Calculated properties

We ran PBE0-D3(BJ)//ωB97X-D3(BJ) on the gas-phase dissociative ionization e⁻ + Zr(OMe)4(NHMe2) → Zr(OMe)3(NHMe2)⁺ + OCH3 + 2 e⁻ (remark: not checked against measurements) and found that its thermochemical threshold at 0 K is 8.75 eV.
We ran HSE06 hybrid DFT on a scandium–fluorine defect pair (Sc(Si)–F(C)) in 4H-SiC (4H polytype, charge +1, spin 1/2, on the hexagonal site of C and the quasi-cubic site of Si, about Cs symmetry, nucleus: F with 2 Si at 1.88 to 1.89 Å and 1 Sc at 2.12 Å, part of the defect, 2.66 Å from the atom with the most spin) and found that its N↑ − N↓ in the atom's Voronoi cell is 0.108 electrons, its s-orbital spin population in the atom's PAW sphere is 0.008 electrons and its net p-electron spin within the atom's projector augmented-wave sphere is 0.031 electrons.
We ran PBEsol ΔSCF on r2SCAN+rVV10 geometries on a C atom (bonded to H and 2 C; one of 3 alike) of intact adsorbed pyridine on hydroxylated wurtzite ZnO(0001), with 5.6 bridging OH per nm² (coverage 0.92 per nm²) (remark: not checked against measurements; the slab has an unscreened polarization field; a bond of the surface opens; less sure, as electrons probably drifted into a level that the hole pulls down) and found that its ΔE_B(C 1s) vs. C bonded to H and 2 C in pyridine gas, averaged over 3 such atoms is -1.42 eV.
When the aqueous conversion of [Ti(C4H5O6)(OH)2(H2O)2]⁺ (distorted octahedral, singlet, ligand bound by 1 alcohol O and 1 alcohol OH, protonated at carboxyl O ×2 and coordinated alcohol O) to [Ti(C4H4O6)(OH)(H2O)3]⁺ (octahedral, singlet, ligand bound by 1 alcohol O and 1 carboxyl O, protonated at alcohol O and carboxyl O) (balanced by liquid water; ligand, in any protonation state: L-tartrate) is calculated with r2SCAN-D4/SMD//B3LYP-D4 with no outer waters (remark: not checked against measurements), the change in standard Gibbs free energy at 25 °C is -4.2 kJ/mol.
When the bond-breaking step BH3* → BH2* + H* on boron-precovered iridium (211), 3.7 B nm⁻² (1.09 nm² surface supercell) is calculated with RPBE//rev-vdW-DF2 (remark: a bond is so stretched that an adsorbate may be little more than its pieces; an adsorbed state may be short-lived; no saddle was found on the path; the top lies below the separated reactants or products), the top of the proposed energy profile, referenced to the adsorbed reactant is 0.13 eV.
When He bound to the Zr vacancy in ZrN in Fm-3m (He in 6-fold N coordination) is calculated with PBEsol on rescaled r2SCAN geometries (remark: not checked against measurements), the vacancy trapping energy of interstitial helium neglecting zero-point energy (positive when trapping is favorable) is 3.34 eV and the zero-point-corrected vacancy binding energy E_bind of interstitial He (ZPE from r2SCAN, positive when binding is favorable) is 3.39 eV.
We ran HSE06 hybrid DFT on V_N near the Al0.5Ga0.5N/GaN(0001) interface, with the Al0.5Ga0.5N pseudomorphic (6.1 Å inside GaN from its N-polar (000-1) interface with Al0.5Ga0.5N (interface 2), bonded to 4 Ga) (remark: one site in one model) and found that its M_tot (spin) for charge state +3 is 0.00 μ_B and its shortest Ga···Ga separation across the vacancy, charge state +3 is 3.87 Å.
When Cd on Ga's site in wurtzite GaN in P63mc (charge 0, spin 1/2, about Cs symmetry, nucleus: N with 3 Ga at 1.94 to 1.95 Å and 1 Cd at 2.26 Å, with the most spin) is calculated with DD-PBE0 on HSE06 geometries, the ¹⁴N Fermi contact hyperfine constant is 16.9 MHz, the ¹⁴N dipolar HFCC A_dip (A∥ = A_iso + 2A_dip) is 23.8 MHz, the ¹⁴N nuclear quadrupole coupling constant is 3.15 MHz and the N↑ − N↓ in the atom's Voronoi cell is 0.490 electrons.
We ran RPBE on r2SCAN geometries on yttrium on the tantalum site (Y(Ta)) in TaN in P-62m (lowest-energy inequivalent site, rich limits bounded by the elemental phases or spontaneous vacancy formation, competing compounds not considered) (remark: not checked against measurements; may not be converged with the cell's size) and found that its heat of solution of bulk yttrium at the Ta-rich limit is -0.57 eV and its heat of solution of bulk yttrium at the N-rich limit is -2.54 eV.
When randomly distributed substitutional Ge on W sites in W in Im-3m (N_defects/N_sites = 12.0/100, static ions, directional average) is calculated with PBEsol + Kubo-Greenwood (remark: spin-orbit coupling, which is left out, would probably raise it), the electrical resistivity in the T → 0 limit is 120 micro-ohm cm and the residual electrical resistivity normalized by defect concentration is 10 μΩ cm per % of sites.
When the reaction Ru(cymene)(tmm)* → Ru(CH2C(CH)CH2)(cymene)* + H* on Ru(0001) precovered with 7.5 NH per nm² (1.59 nm² cell, cymene: p-cymene, tmm: trimethylenemethane) is calculated with r2SCAN+rVV10//rev-vdW-DF2 (remark: the same calculation in rev-vdW-DF2 missed its lab check on clean surfaces' barriers; the layer has a lower arrangement that the search missed; any barrier to entering the layer is left out), the apparent activation energy relative to the gas-phase reactant is -0.41 eV.
We ran HISS on a Si dangling bond (backed by three Si) with added SH near the interface of nitrided SiO2 on Si(001) (Si side of interface 1, d = 1.4 Å) (remark: one site in one model; shallow levels aren't counted; a lower structure may be missing; its depth differs with its charge) and found that its stable charge q for E_V ≤ E_F ≤ E_C of Si is 0.00 e.
We ran r2SCAN+rVV10 on a shorted capacitor of polar (Pca21) Hf0.5Zr0.5O2 (111) between Pt(111) electrodes (6 cation planes thick, ordered alloy, fcc Pt strained to fit the film, abrupt single-domain model, polarization counted from cubic fluorite, polarized from bottom to top, with one O vacancy just above cation plane 1 from the bottom (by its place in the cubic fluorite), on a site that is threefold in the bulk, one per 45 Å², neutral cell, planes counted from the interface that the polarization points away from) (remark: not checked against measurements; an electrode reconstructed; the vacancy moved to another sort of site, and these values are for that one) and found that its layer-averaged cation Bader charge (cation layer 1) is 2.58 e, its layer-averaged cation Bader charge (cation layer 2) is 2.67 e, its layer-averaged cation Bader charge (cation layer 3) is 2.67 e, its layer-averaged cation Bader charge (cation layer 4) is 2.67 e, its layer-averaged cation Bader charge (cation layer 5) is 2.67 e and its layer-averaged cation Bader charge (cation layer 6) is 2.58 e.
When the nickel interstitial (Ni(i)) in sapphire (Al2O3) (charge -1, spin 1/2, about C1 symmetry, nucleus: O with 4 Al at 1.79 to 2.15 Å, 2.72 Å from the atom with the most spin) is calculated with DD-PBE0 on HSE06 geometries (remark: this charge is never the stable one), the a_iso(¹⁷O) is -87.5 MHz, the anisotropic part b of the ¹⁷O hyperfine interaction (A∥ = a_iso + 2b) is -3.96 MHz, the C_Q(¹⁷O) is 1.56 MHz and the N↑ − N↓ in the atom's Voronoi cell is 0.034 electrons.
When vacant P site near the interface of pseudomorphic In0.5Ga0.5As on InP(001) (InP side of interface 1, depth 2.3 Å, 4 In first neighbours) is calculated with HSE06 hybrid DFT (remark: one site in one model; one charge is only metastable; this method missed its lab check), the trap energy E_T − E_V for the +1/-1 transition, with respect to the InP valence band is 1.05 eV and the trap depth below the InP conduction band edge, +1/-1 transition is 0.27 eV.
We ran transition-state theory with Eckart tunneling on PW6B95-D3(BJ)//ωB97X-D3(BJ) on Pt(CH3)2(cod)(g) + Al(CH3)2Cl(g) → Pt(CH3)(cod)Cl(g) + Al(CH3)3(g) (cod: 1,5-cyclooctadiene) (remark: not checked against measurements; part of the path wasn't followed, so the barrier may be higher; overstated, as the saddle lies below the reactants) and found that its log10 k_HPL at 100 °C (k in cm³/molecule/s) is -16.5, its log10 k_HPL at 200 °C (k in cm³/molecule/s) is -16.0, its log10 k_HPL at 300 °C (k in cm³/molecule/s) is -15.9 and its log10 k_HPL at 400 °C (k in cm³/molecule/s) is -15.9.